Computed values

- F-terminated Si(110) (one F per surface Si atom), etch step (*Si)(*SiF)2SiF + Cl2(g) → (*Si)(*SiF)SiClF + *SiClF (Cl2 breaking the Si-Si chain bond), computational cell spanning 1.25 nm² in the surface plane: HSE06-D3(BJ)//r2SCAN+rVV10 (remark: not checked against measurements; other bonds change too) E(product) − E(separated reactants) at the best site found -2.04 eV
- hydroxylated rutile SnO2(110), with 4.7 terminal OH and 4.7 bridging OH per nm², C atom (in C2H5Zn; bonded to 3 H and C) of the adsorbed product of the step O-H* + ZnEt2 → O-ZnEt* + C2H6, coverage 0.78 per nm²: r2SCAN on r2SCAN+rVV10 geometries (remark: the product may have lower forms) Bader charge on C in the ground state 0.05 e, final-state partial charge on C from Bader analysis, including the charge of the core hole -1.07 e, increase in the adsorbate's Bader electron population with the core hole (an overestimate of the charge transfer) 0.12
- bare (111)-oriented rhodium surface, O atom (bonded to N) of intact adsorbed Co(CO)3(NO), adsorbed at an areal density of 1.01/nm²: r2SCAN ΔSCF on r2SCAN+rVV10 geometries (remark: its lab check passed, but had no case like this; at best metastable, as a reacted form is lower; a charge-transfer final state, so the main line may lie higher) O 1s BE (vs. E_F, one-point calibration to experiment) 532.70 eV
- HfSiO4 (space group I41/amd), Si on Hf's site next to Y on Hf's site, charge 0, spin 1/2, about Cs symmetry, nucleus: Si with 5 O at 1.72 to 1.83 Å and 1 Si at 2.51 Å, part of the defect, 2.72 Å from the atom with the most spin: HSE06 (remark: a lower, rearranged state exists) spin-up minus spin-down electron count in the atom's Voronoi cell -0.002 electrons
- amorphous phase of In-Ga-Zn-O with 2:3:1 cation stoichiometry, In atom (bonded to 5 O and 1 H; to 6 O without the defect; 2.06 Å from the defect) at interstitial H (charge -1; as H on metal; nearest metals In at 1.8 Å, In at 2.1 Å, Ga at 2.7 Å, Ga at 2.8 Å and In at 3.2 Å): r2SCAN (remark: not checked against measurements; a learned potential made the glass; the structure isn't a minimum in HSE06; usually not the lowest form at this charge; includes a lasting rearrangement of the glass; without the cell's charged background, about 0.2 eV higher per unit of positive charge; with the core hole its sign may differ) In 1s binding energy shift in the initial-state approximation, relative to the In mean in the pristine film 0.12 eV, change in the atom's initial-state In 1s binding energy on introducing the defect -0.11 eV
- A-lanthanum sesquioxide, complex formed by an oxygen interstitial and silicon substituting for lanthanum (Oᵢ–Si(La)), charge +2, spin 1/2, about Cs symmetry, nucleus: La with 7 O at 2.31 to 2.73 Å, 3.3 Å from the atom with the most spin, mean of 2 alike: HSE06 (remark: the isotropic part lacks core polarization) smallest-magnitude principal value of the HFC tensor A(¹³⁹La) -3.01 MHz, lanthanum-139 principal hyperfine constant A_2 (second largest in magnitude) -3.51 MHz, ¹³⁹La A-tensor principal component (largest in magnitude) 6.91 MHz
- c-boron monoarsenide, nickel substituting for boron (NiB), spin magnetic moments of 3 and 2 μB in charge states 0 and -1, respectively: r2SCAN (remark: such energies were too low in their lab check) vertical emission energy for recombination of a conduction band electron with the defect in charge state 0 0.68 eV, vertical optical transition energy for electron ionization at q = -1 0.98 eV, vertical luminescence energy for valence-band hole capture, initial defect charge -1 0.40 eV, vertical hole photoionization energy of the defect in charge state 0 0.70 eV
- InP (indium monophosphide), complex formed by oxygen substituting for phosphorus and oxygen substituting for phosphorus (OP–OP), charge 0, C2v symmetry, local vibrational mode: the highest of 5, shared by the defect's O and O: PBEsol at r2SCAN's lattice harmonic wavenumber for a supercell of 64 lattice sites with single-k-point sampling 381 cm⁻¹
- amorphous GaZnO_x (Ga/Zn = 2/1), O atom (bonded to 2 Ga and 1 Zn; 2.92 Å from the defect) at an O vacancy with one H 3.5 Å away (charge -1; as H on metal; the missing O was bonded to 2 Ga and 1 Zn; the metals nearest to the vacant site are Ga at 1.3 Å, Ga at 1.8 Å, Zn at 2.1 Å, Ga at 3.2 Å and Ga at 3.5 Å): r2SCAN (remark: such values missed their lab check; a learned potential made the glass; metals trap two of the electrons) ¹⁷O QCC (C_Q) 5.07 MHz, quadrupolar asymmetry 0.48
- Si₀.₅Ge₀.₅(100)-(2×1):Cl with one Cl per dimer atom, Ga atom (in C2H6Ga; bonded to 2 C, and to 2 Cl of the surface) of reacted GaMe3 (split into C2H6ClGa (with Cl from the slab, on Cl) and CH3 (on Ge)), adsorbed at an areal density of 0.82/nm²: r2SCAN ΔSCF on r2SCAN+rVV10 geometries (remark: not checked against measurements; one random arrangement of the alloy; other products may be lower) Ga 2p3/2 binding energy shift relative to Ga bonded to 3 C in gas-phase trimethylgallium -0.15 eV, Ga 2p3/2 ΔE_i, initial-state part, relative to Ga bonded to 3 C in gaseous TMGa 1.46 eV, final-state (screening) contribution to the Ga 2p3/2 core-level shift relative to Ga bonded to 3 C in gaseous GaMe3 -1.61 eV
- La on Al's site in a stack of amorphous Al₂O₃ between TiN(001) electrodes with 5.2 more O per nm², 6-fold O-coordinated site in a-Al₂O₃, 6.3 Å from the electrode's outermost plane at interface 1, 8.6×10¹³ cm⁻²: LAK (remark: one site in one model) charge state at the electrode Fermi level 0.00 e, change in the electrode's Bader electron count caused by the defect 0.10, QTAIM atomic charge of La 2.12 e
- t-phase HfO₂ (P42/nmc) with 6.25% K (cation-site basis) and 4.69% compensating O vacancies (O-site basis), unstressed, disorder represented by a single Hf₃₀K₂O₆₁ quasirandom cell: HSE06 on r2SCAN+rVV10 geometries (remark: the same calculation in r2SCAN+rVV10 missed its lab check; the polar phase is strongly distorted; the tetragonal cell is distorted, and is tetragonal only on average) energy above the polar orthorhombic phase (Pca2_1) -58.5 meV per formula unit
- Nb₂O₅ glass, reaction Nb-O + CH3OH → Nb-OCH3 + H-O of one molecule with one Nb-O bond, for one representative 2.15 Å Nb–O bond, attacked Nb coordinated by 6 O, leaving O by 3 Nb, at 118° and 131° to the breaking bond: r2SCAN+rVV10 (remark: this method missed its lab check on reaction energies; a learned potential made the glass; other bonds change too; the search is unsure in glasses with a metal; the attacked bond doesn't fully break) reaction energy relative to the gas-phase molecule and the pristine glass (negative = exothermic) 0.71 eV
- amorphous phase of In-Ga-Zn-O with 2:1:3 cation stoichiometry, Zn atom (neighbours O at 1.99, 2.02 and 2.06 Å; H at 1.61 Å; nearest metal Zn at 2.69 Å; 1.61 Å from the defect) at an O vacancy holding one H (charge -1; as H on metal; the missing O was bonded to 2 In and 2 Zn; nearest metals In at 1.4 Å, In at 2.3 Å, Zn at 2.4 Å, Zn at 3.1 Å and Zn at 3.1 Å): LAK ΔSCF on r2SCAN geometries (remark: not checked against measurements; a learned potential made the glass; it may ionize in a larger cell; metals trap two of the electrons, and in HSE06 such forms are almost never as stable as charge +1; without the cell's charged background, about 0.2 eV higher per unit of positive charge) Zn 2p core-level binding energy shift relative to the Zn average in the defect-free film 0.28 eV
- Ge-doped ZnO (P63mc, 2.08% of Zn sites substituted, 8.8×10²⁰ cm⁻³), regular array of uncharged dopant atoms, r2SCAN-optimized cell of the undoped host, site point group 3m, spin-orbit effects omitted: HSE06 on r2SCAN geometries (remark: not checked against measurements) number of conduction electrons per impurity atom 2, calculated band gap E_g of the undoped host 2.513 eV
- orthorhombic HfO₂ (hafnium(IV) oxide) (space group Pca2₁, No. 29), nitrogen substituting for oxygen (NO), O sublattice position coordinated by 4 Hf atoms, mean separation 2.18 Å, total spin magnetization 0 μB (charge state +7), 1 μB (charge state +6): HSE06 (remark: it has rearranged away from the named sites; a lower electronic state was found; one charge is never the lowest (negative U); an unsure charge correction; a lower structure may be missing; such energies were too low in their lab check) vertical emission energy for recombination of a conduction band electron with the defect in charge state +7 0.94 eV, vertical hole photoionization energy of the defect in charge state +7 5.15 eV